Computed values

Compound  Case  Functional  Remark  Energy to split into supported clusters of 2 and 2 atoms [eV]
a 4-atom Nb cluster on bare Ge(100), with buckled dimers (p(2×2))  lowest form found, unreacted with the surface  r2SCAN+rVV10  this method missed its lab check; an atom lies within the surface; rests on an intact structure that is metastable against reacting with the surface; the flat form isn't level  2.32
Sn_4 cluster on Ru(0001) fully covered with H occupying the fcc hollow sites  most favorable adsorption geometry found, cluster unreacted with the surface  PBEsol  the same calculation in r2SCAN+rVV10 missed its lab check  0.11
Ni4 cluster adsorbed on clean RuO2(110)  most favorable adsorption geometry found, cluster unreacted with the surface  PBEsol  the same calculation in r2SCAN+rVV10 missed its lab check; rests on an intact structure that is metastable against reacting with the surface; the program warned about an electronic state; the slab's magnetism may be an artefact  1.37